ωB97M-V/SMD//B3LYP-D4 gives the third intermediate in the aqueous cleavage of the Ta-N bond of TaO(OH)2-NHTaO(OH)2 (a cluster model of the oxidised surface of a nitride of Ta) by HO2⁻ (keeping its O-O bond) (3 further explicit waters, etchant at 1 mol/L, a path on which the metal first binds the new group; at this point: with the bond whole and a new group other than water on the metal) a Ta-N Wiberg bond order (bond to the leaving group) of 0.46, an intrinsic atomic orbital charge on the central Ta of 1.93 e and an intrinsic atomic orbital charge on the leaving N of -0.96 e.